Computed values

Y3WC3 (Cmcm) / r²SCAN / density of states at the Fermi energy including spin-orbit interaction: 0.31 per eV per atom / binding energy per atom relative to free atoms (SOC included): 6.57 eV/atom
yttrium silver tungsten oxide (YAgW2O8) (C2/m, monoclinic) / HSE06 / calculated minimum vertical gap between the valence and conduction bands: 4.53 eV / calculated E_gap with SO coupling: 4.44 eV / calculated direct gap E_g,dir with spin-orbit coupling included: 4.46 eV